Computed values

Within r2SCAN+rVV10, the reaction Ru(C6H6)(chd·H)* + H2 → Ru(chd·H)(H2)* + C6H6 (with further changes of bonds) on methylated amorphous SiO2 (a model of SiOCH), with 2.8 Si-CH3 and 1.4 OH per nm², carrying the product of O-H* + Ru(C6H6)(chd) → O-Ru(C6H6)(chd·H)* (1.45 nm² cell) (remark: one patch of a glass that a learned potential made; other bonds change too; the slab may have a lower form) is found to have a Ru–H bond length of the newly formed bond in the product of 1.75 angstrom.